DFT results

SnGe5SSe5 (space group Pm), Ge_Se× defect (site 3 of 5), 24-atom cell / HSE / calculated HOMO-LUMO energy gap ΔEHL: 0.000 eV
Ti8Ga4CN3 (space group P-3m1), Al_Ga defect (site 1 of 2), 25% Al / GGA-PBEsol / density of states within about 0.4 eV of the Fermi energy: 0.422 states/eV per atom
Co2Pd3Pt5Cu6 (space group P1) / r²SCAN / heat of formation: -0.06 eV/atom
ordered Hf0.5Zr1.5N (010) (space group Amm2), 3.8 Å film / HSE / calculated band gap: 0.00 eV
Cs4RhO4 (010) (space group C2/m), 9.9 Å film / AM05 / valence band maximum below the vacuum level: 2.61 eV
Y3Zn4Al7 (space group P-1), Y_Al× defect (next to 5 Al, 2 Y and 3 Zn), 28-atom cell / DFT-LDA / density of states within about 0.4 eV of the Fermi energy: 0.404 states/eV per atom
CaIn6Sn (space group P4/mmm) / r²SCAN / unit-cell parameter a: 7.037 angstrom / lattice parameter c: 4.305 angstrom
RbCaBrI2 (010) (space group P21/m), 9.2 Å film / HSE / valence band maximum below the vacuum level: 6.50 eV
HfCo2Ga (space group P63/mmc) / TM (remark: doubtful: it includes the strain energy of another functional's geometry) / heat of formation: -0.39 eV/atom
YHOSe (010) (space group P21/m), 5.9 Å film / MACE-MPA-0 (machine-learned potential) / γ_surf: 0.65 J/m^2
alpha-PbO2-type MnF2, Co_Mn defect, 1 in 8 / HSE / calculated largest energy gap near the Fermi level: 4.730 eV / calculated HOMO-LUMO energy gap ΔEHL: 4.730 eV / net spin magnetic moment per cell: 2 μ_B / maximum local spin moment: 4.449 μ_B; vs measured: undoped MnF2 (rutile, P42/mnm): band gap = 9.0 eV
Cd3S2Se (space group Immm), V_Cd× defect (site 2 of 2), 30-atom cell, from the pure elements / r²SCAN / formation energy E_f: 2.96 eV